Q: What does PBE+rVV10L give for Pt4GeSi3 (space group Pm) (+1% biaxial strain in the (010) plane)?
A: The density of states within about 0.2 eV of the Fermi level is 0.239 states/eV per atom.

Task: estimate the PBEsol result for PtPd<sub>3</sub>SiGe<sub>3</sub> (space group Pm, No. 6).
Answer: density of states within about 0.2 eV of the Fermi level 0.266 states/eV per atom

Q: What does r2SCAN give for SrPd<sub>2</sub>AsSb (space group I4mm, No. 107)?
A: The density of states within about 0.2 eV of the Fermi level is 0.380 states/eV per atom.

Q: What does PBE give for CrFeCu<sub>4</sub>Ge<sub>2</sub> (space group R-3m, No. 166)?
A: The density of states within about 0.2 eV of the Fermi level is 0.610 states/eV per atom, the spin polarisation near the Fermi level is -32.80 % and the largest spin moment on one atom is 3.348 μB.